Computed values

When Al₂S₃ (space group R3̄c) ((0001) plane strained biaxially by -3%) is calculated with DFT (PBE), the strain normal to the (0001) plane is 1.778 %.